Computed values

We ran SevenNet-l3i5+D3(BJ) (machine-learned potential) on Ba2CaMgC4O12 (space group Pm) (remark: without LO-TO splitting) and found that its highest Γ-point phonon frequency is 1506 1/cm.